Simulation summary

When InAl2NAs2 (space group Cm) is calculated with HSE06 hybrid DFT, the lowest zone-center optical phonon frequency (negative if imaginary) is 72.95 cm^-1.
We ran SevenNet-0 (machine-learned potential) on Zr3GeO8 (space group Pmmm) and found that its Voigt–Reuss–Hill shear modulus is 79.58 GPa, its polycrystalline Young's modulus (Hill) is 209.8 GPa, its Poisson's ratio (Hill) is 0.319, its longitudinal acoustic velocity (polycrystalline average) is 7.546 km/s, its transverse acoustic velocity vT in polycrystalline form is 3.894 km/s and its ΘD (elastic) is 559.2 K.
We ran DFT (PBEsol) on CoIn2 (space group I4/mcm) (remark: without LO-TO splitting) and found that its top zone-centre optical mode is 239 cm^-1.
We ran PET-MAD-S 1.6+D3(BJ) (machine-learned potential) on LaFI2 (space group P63/mmc) (remark: without LO-TO splitting) and found that its top zone-centre optical mode is 260 cm^-1.
We ran r2SCAN+D3(BJ) on H3SBr (space group R3m) (+1.5% uniaxial strain along [1-100]) (remark: doubtful: it relaxed to a cell whose proportions differ from the given one's by over 8%) and found that its lowest zone-center optical phonon frequency (negative if imaginary) is 108.7 cm^-1.
When Lu2GaAl2N5 (space group I-4m2) is calculated with DFT (PBEsol), the calculated band-gap energy is 1.78 eV.
When Ga2AlIn2Sb5 (space group R3m) is calculated with r2SCAN meta-GGA, the enthalpy of formation is -0.22 eV atom⁻¹.
When InAl4As2Sb3 (space group Cm) (+1% uniaxial strain along [010]) is calculated with r2SCAN meta-GGA, the strain-induced change in total energy is 0.751 meV atom⁻¹ and the uniaxial normal stress (compression negative) is 0.867 GPa.
When HfAu4Ag (space group C2/m) is calculated with vdW-DF2, the enthalpy of formation is -0.28 eV atom⁻¹.
We ran SCAN+rVV10 on Ti2N2O (space group Fmmm) and found that its calculated band-gap energy is 0.98 eV.
We ran DFT (PBEsol) on B3AlSb3As (space group Amm2) (at 1.5 GPa) and found that its lowest zone-center optical phonon frequency (negative if imaginary) is 72.49 cm^-1.
When TiSnPtS6 (space group P3m1) (+1.8% shear strain between [1-100] and [11-20]) is calculated with CAM-B3LYP (remark: doubtful: the k-points may have missed a band edge, or a crossing of bands), the calculated band-gap energy is 3.52 eV.
We ran HSE06 hybrid DFT on Sr3TiSn2O9 (space group P-3m1) and found that its C33 is 308.2 GPa, its C44 is 108.6 GPa, its ω_max(Γ) of the simulation cell is 843.4 cm^-1, its Poisson's ratio (Hill) is 0.252, its longitudinal acoustic velocity (polycrystalline average) is 7.258 km/s and its transverse acoustic velocity vT in polycrystalline form is 4.179 km/s.
We ran HSE06 hybrid DFT on SiSnO4 (space group Cmmm) and found that its calculated band-gap energy is 4.15 eV.
When GaSiO3 (space group P-31m) is calculated with r2SCAN meta-GGA, the volume is 11.4 Å³/atom.
When ScTi (space group P-3m1) (4 + 4 superlattice) is calculated with DFT-LDA, the magnetic moment is 0.00 Bohr magnetons per atom.
We ran HSE06 hybrid DFT on Pb2CdSn3Se6 (space group C2/m) and found that its calculated direct band gap is 0.754 eV.
We ran PET-MAD-S 1.6 (machine-learned potential) on Mg3STe2 (space group Imm2) and found that its enthalpy of formation is -1.25 eV atom⁻¹.
When MgLaCu2 (space group Fm-3m) (+3.6% biaxial strain in the (111) plane, other dimensions held) is calculated with HSE06 hybrid DFT, the calculated band-gap energy is 0.00 eV.
We ran SevenNet-0 (machine-learned potential) on Al4GaN5 (space group Immm) and found that its volume is 8.5 Å³/atom.
When CsSeO4 (space group P-1) is calculated with HISS, the calculated band-gap energy is 7.16 eV.
When Li2InGaO4 (space group I-4) is calculated with r2SCAN meta-GGA, the volume is 11.8 Å³/atom.
When Fe3Al2Ge (space group P-3m1) is calculated with DFT (PBEsol), the lowest zone-center optical phonon frequency (negative if imaginary) is 182.7 cm^-1.
We ran DFT-LDA on Ta6AlGe (space group Pm-3) (remark: doubtful: it includes the strain energy of another functional's geometry) and found that its enthalpy of formation is -0.14 eV atom⁻¹.